Q: What does HSE06+D3(BJ) give for rhombohedral titanium nitride bromide [No. 166] (keeping the ZrNBr lattice)?
A: The lowest optical phonon at the zone centre (negative if imaginary) is 83.47 cm⁻¹.